Simulation summary

Task: estimate the DFT (PBE) result for ScPt2In3 [R3m].
Answer: volumetric mass density 9.592 g cm⁻³, ⟨d<sub>NN</sub>⟩ 2.771 Å, a-axis lattice constant 4.576 Å, unit-cell parameter c 22.32 Å and ⟨d<sub>NN</sub>⟩ (Sc site, 4-fold coordination) 2.789 Å

Q: What does DFT (PBE) give for cubic RbSe<sub>4</sub>I [F-43m]?
A: The volumetric mass density is 3.014 g cm⁻³, the ⟨d<sub>NN</sub>⟩ is 3.057 Å, the a-axis lattice constant is 10.52 Å and the average distance from the Se site to its first coordination shell is 2.808 Å.

Q: What does DFT (PBE) give for monoclinic Li<sub>2</sub>H<sub>2</sub>SbCl [Pm] (2.5 GPa)?
A: The volumetric mass density is 3.069 g cm⁻³, the ⟨d<sub>NN</sub>⟩ is 1.990 Å, the shortest center-to-vertex distance in the Sb coordination polyhedron is 1.734 Å, the longest Sb bond length in the first coordination shell is 1.734 Å and the relative volume change is -18.13 %.

Task: estimate the DFT (PBEsol) result for hexagonal WGa<sub>2</sub> [P6<sub>3</sub>/mmc].
Answer: volumetric mass density 10.79 g cm⁻³, ⟨d<sub>NN</sub>⟩ 2.527 Å, a-axis lattice constant 3.927 Å and unit-cell parameter c 14.90 Å